First-principles data

We ran HSE06 hybrid DFT on Si on B's site next to a vacancy of B in cubic BAs (F-43m) (in the lowest form on its migration path) (remark: not checked against measurements) and found that its relaxation volume (charge state -2, electron reservoir at the VBM) is 11.0 Å^3 and its ΔV_rel (q = -2, EF = EC) is 13.2 Å^3.
When B on C's site next to S on C's site in C (Fd-3m) (in its lowest form at each charge) is calculated with r2SCAN meta-GGA, the relaxation volume in charge state 0 is 9.6 Å^3, the (dE_f/dε_∥)_min over orientations, (001) biaxial strain, tension positive, q = 0 is -558 meV/%, the (dE_f/dε_∥)_max over orientations, (001) biaxial strain, tension positive, q = 0 is -448 meV/%, the dE_f/dε for uniaxial stress ∥ [110] (ε > 0 in tension, q = 0, min. over orientations) is -303 meV/% and the strain derivative of the defect formation energy for uniaxial stress along [110] (tensile strain positive), charge state 0, maximum over defect orientations is -218 meV/%.
When a pair made of substitutional magnesium on the aluminum site and substitutional zirconium on the aluminum site (MgAl–ZrAl) in alpha-Al2O3 (most stable geometry for each charge state) is calculated with HSEsol (remark: not checked against measurements), the relaxation volume in charge state 0 is 13.9 Å^3, the rate of change of formation energy with (001) in-plane biaxial tensile strain at charge 0 is -393 meV/%, the dE_f/dε for uniaxial stress ∥ [100] (ε > 0 in tension, q = 0, min. over orientations) is -149 meV/% and the strain derivative of the defect formation energy for uniaxial stress along [100] (tensile strain positive), charge state 0, maximum over defect orientations is -128 meV/%.
We ran HSEsol on a pair made of substitutional calcium on the gallium site and the hydrogen interstitial (Ca(Ga)–H(i)) in wurtzite GaN (most stable geometry for each charge state) (remark: not checked against measurements) and found that its relaxation volume (charge state +1, electron reservoir at the VBM) is 13.3 Å^3, its ΔV_rel (q = +1, EF = EC) is 19.2 Å^3, its biaxial strain coefficient of the formation energy ((001) plane, tensile strain positive) in charge state +1, Fermi energy at the valence-band maximum is -314 meV/%, its minimum ∂E_form/∂ε over orientations, uniaxial tension along [100] with lateral relaxation, charge state +1, Fermi level at Ev is -107 meV/% and its strain coefficient of the formation energy (tension positive) for uniaxial loading along [100] with free lateral relaxation, most positive over orientations, charge +1, Fermi level at EV is -102 meV/%.
When P on Si's site next to a vacancy of Si in α-quartz SiO2 (P3221) (in its lowest form at each charge) is calculated with HSE06 hybrid DFT (remark: depends on the cell's size; not checked against measurements), the relaxation volume (charge state +1, electron reservoir at the VBM) is -35.1 Å^3 and the ΔV_rel (q = +1, EF = EC) is -18.2 Å^3.
We ran r2SCAN meta-GGA on chlorine hopping between interstitial positions in orthorhombic TiSi2 (Cmcm) ((010)-plane migration, highest saddle, Cl onto a Si site with Si pushed out, Cl neighbouring 4 Si and 1 Ti, Si displaced from lattice positions) (remark: rough, from a coarse k-mesh) and found that its defect relaxation volume is 29.3 Å^3.
When La on Hf's site next to Mg on Hf's site in HfO2 (Pca21) (in its lowest form at each charge) is calculated with r2SCAN meta-GGA (remark: not checked against measurements), the relaxation volume in charge state 0 is 12.9 Å^3.
When a pair made of substitutional hafnium on the aluminum site and substitutional magnesium on the aluminum site (HfAl–MgAl) in 2H-AlN (most stable geometry for each charge state) is calculated with DD-r2SCAN (remark: not checked against measurements), the relaxation volume (charge state +1, electron reservoir at the VBM) is 13.1 Å^3, the ΔV_rel (q = +1, EF = EC) is 20.1 Å^3, the biaxial strain coefficient of the formation energy ((001) plane, tensile strain positive) in charge state +1, Fermi energy at the valence-band maximum is -287 meV/%, the minimum ∂E_form/∂ε over orientations, uniaxial tension along [100] with lateral relaxation, charge state +1, Fermi level at Ev is -103 meV/% and the strain coefficient of the formation energy (tension positive) for uniaxial loading along [100] with free lateral relaxation, most positive over orientations, charge +1, Fermi level at EV is -101 meV/%.
When As on Ge's site next to Ga on Ge's site in rutile GeO2 (P42/mnm) (in its lowest form at each charge) is calculated with HSE06 hybrid DFT (remark: not checked against measurements), the relaxation volume in charge state 0 is 1.5 Å^3, the rate of change of formation energy with (001) in-plane biaxial tensile strain at charge 0 is -28 meV/% and the formation energy change per unit tensile strain under [100] uniaxial stress, defect charge 0 is -8 meV/%.
We ran HSE06 hybrid DFT on a pair made of antisite carbon on the silicon sublattice and antisite silicon on the carbon sublattice (CSi–SiC) in 4H-SiC (most stable geometry for each charge state) (remark: not checked against measurements) and found that its relaxation volume (charge state +1, electron reservoir at the VBM) is 3.4 Å^3, its ΔV_rel (q = +1, EF = EC) is 3.8 Å^3, its biaxial strain coefficient of the formation energy ((001) plane, tensile strain positive) in charge state +1, Fermi energy at the valence-band maximum is -81 meV/%, its minimum ∂E_form/∂ε over orientations, uniaxial tension along [100] with lateral relaxation, charge state +1, Fermi level at Ev is -67 meV/% and its strain coefficient of the formation energy (tension positive) for uniaxial loading along [100] with free lateral relaxation, most positive over orientations, charge +1, Fermi level at EV is 37 meV/%.
When a substitutional silver atom (AgGe) in diamond-cubic Ge (most stable geometry for each charge state) is calculated with HSE06 hybrid DFT (remark: the spin is unsure), the relaxation volume (charge state -1, electron reservoir at the VBM) is 5.6 Å^3, the ΔV_rel (q = -1, EF = EC) is -2.5 Å^3, the minimum dE_f/dε over defect orientations for biaxial tensile strain in the (001) plane, q = -1, EF at the VBM is -163 meV/%, the max. slope of formation energy vs. (001) biaxial tensile strain across orientational variants of the defect, q = -1, EF = VBM is 32 meV/%, the minimum ∂E_form/∂ε over orientations, uniaxial tension along [110] with lateral relaxation, charge state -1, Fermi level at Ev is -80 meV/% and the strain coefficient of the formation energy (tension positive) for uniaxial loading along [110] with free lateral relaxation, most positive over orientations, charge -1, Fermi level at EV is 16 meV/%.
We ran r2SCAN meta-GGA on Ir on Ga's site in CuAu-I ordered InGaAs2 (P-4m2) (an ordered alloy, in its lowest form at each charge) (remark: not checked against measurements) and found that its relaxation volume (charge state +2, electron reservoir at the VBM) is 1.0 Å^3, its ΔV_rel (q = +2, EF = EC) is 31.8 Å^3, its biaxial strain coefficient of the formation energy ((001) plane, tensile strain positive) in charge state +2, Fermi energy at the valence-band maximum is -63 meV/% and its uniaxial-stress strain coefficient of the formation energy along [100], indexed in the tetragonal cell, tensile strain positive, q = +2, Fermi energy at the valence-band edge is -31 meV/%.